DFT results

According to HSE06 (partly with r2SCAN force constants) + T-matrix and Boltzmann transport, an As substitutional on Te in cubic zinc telluride (net charge -1 per defect, number density 1 x 10^20/cm^3, scattering by free charge carriers excluded) (remark: the same calculation in r2SCAN missed its lab check on dopants that give free carriers; the defect's scattering is probably a little low) has a reduction of the lattice thermal conductivity at 300 K of 10 % and an added thermal resistivity at 300 K of 6.4 m K/kW. According to r2SCAN+rVV10, the band of the bend of OH bonded to Si (mixed with the Si-O stretch of OH bonded to Si; motion of the slab's own bonds; 3 modes per cell) at the reacting site before the step O-HfBr3* + H2O → O-HfBr2(OH)* + HBr (earlier: HfBr4 binds at O-H and loses Br as HBr) on α-cristobalite SiO2(101) with 4.9 single silanols per nm² (1.6 nm² cell) (remark: such values missed their lab check in r2SCAN+rVV10; less sure, as it couples to atoms that were held) has a harmonic wavenumber of the band's lowest mode of 863 cm-1, a harmonic wavenumber of the band's highest mode of 901 cm-1, a harmonic wavenumber (as seen by a field normal to the surface) of 892 cm-1 and a harmonic wavenumber (as seen by a field parallel to the surface) of 873 cm-1.